rVV10 predicts that Hf$_{2}$VS$_{2}$Se$_{4}$ (space group C2) (in the SnHf$_{2}$S$_{2}$Se$_{4}$ lattice) (remark: without LO-TO splitting) has a highest Γ-point phonon frequency of 292 cm^-1. PBEsol predicts that CoPt2Cu (space group P4/mmm) (remark: without LO-TO splitting) has a highest Γ-point phonon frequency of 259 cm^-1.